First-principles data

MgBeZn$_2$S$_4$ (magnesium beryllium zinc sulfide) (space group P3m1) / MS1 / volume: 19.3 Å³ per atom
LiSnP (lithium tin phosphide) (space group R-3m) / HSE / theoretical band gap: 0.00 eV
PbLaO$_2$Br (space group I4mm) / GGA-PBEsol / long-wavelength refractive index (mean over directions): 2.277 / birefringence (extraordinary less ordinary index): -0.091
BaAuO$_2$ (barium gold oxide) (space group P6$_3$/mmc), +1.12% shear, axes [0001] and [11-20] / GGA-PBEsol / lowest optical phonon at the zone centre (negative if imaginary): 27.18 cm⁻¹
ScNi$_2$Si$_2$ (scandium nickel silicide) (space group I4/mmm) / optPBE-vdW / density of states within about 0.2 eV of the Fermi level: 0.701 states/eV per atom
WC-type molybdenum mononitride (space group P-6m2), +3.6% shear, axes [11-20] and [0001] / GGA-PBEsol / density of states within about 0.2 eV of the Fermi level: 0.543 states/eV per atom / mean Fermi velocity: 6.130 10⁵ m/s / energy relative to the unstrained cell: 4.802 meV/atom / shear stress: 4.600 GPa
YSc3In2N6 (space group P3m1) / r2SCAN+D3(BJ)-ATM+SOC / formation energy: -1.43 eV per atom
Sc$_3$In$_3$AlN$_7$ (scandium indium aluminum nitride) (space group R3m) / GGA-PBEsol (remark: doubtful) / lattice thermal conductivity along the c axis at 300 K: 5.806 W/(m K)
CaPtO3 (space group Cmcm) / r2SCAN+D3(BJ)-ATM / formation energy: -1.83 eV per atom
Zr$_3$N$_4$ (zirconium(IV) nitride) (space group Fd-3m) / PET-OMat-S (machine-learned potential) / formation energy: -1.60 eV per atom
intermetallic RhPt$_5$ (space group Cmmm) / GGA-PBEsol / bulk modulus: 289 GPa
intermetallic YHfPdCu (space group F-43m) / HSE / theoretical band gap: 0.00 eV
TlGa$_4$AlSb$_6$ (thallium gallium aluminum antimonide) (space group P3m1) / r2SCAN+D3(BJ)+SOC / theoretical band gap: 0.00 eV
ordered Nb$_2$Te$_{0.75}$Se$_{0.25}$ (space group I4mm) / r2SCAN+D3(BJ) / volume: 20.9 Å³ per atom
HfZrTi$_2$As$_2$ (hafnium zirconium titanium arsenide) (space group I4mm) / r²SCAN / volume: 17.5 Å³ per atom
LiSrTlCl6 (space group P312) / HSE / theoretical band gap: 3.15 eV